Task: estimate the MACE-MPA-0 (machine-learned potential) result for Ce₂Fe₂O₃S₂(100) surface (#139) (film thickness 5.8 Å).
Answer: surface energy σ 0.6 J/m^2

Task: estimate the DFT-LDA result for Rb₂TaCl₆(111) surface (#225) (film thickness 23.0 Å) (remark: doubtful: it includes the strain energy of another functional's geometry).
Answer: surface energy σ 0.2 J/m^2

Task: estimate the HSE result for ZrVSe₄(100) surface (#4) (film thickness 11.1 Å) (remark: doubtful: it includes the strain energy of another functional's geometry).
Answer: surface energy σ 0.0 J/m^2

Task: estimate the DFT-LDA result for C40 tantalum disilicide(112̄0) surface (#181) (film thickness 3.2 Å) (remark: doubtful: it includes the strain energy of another functional's geometry).
Answer: surface energy σ 2.5 J/m^2